Computed values

DFT (r2SCAN) run on RbPb2Nb3O10 (space group P4/mmm) finished: splitting of the top two valence bands = 0.10 eV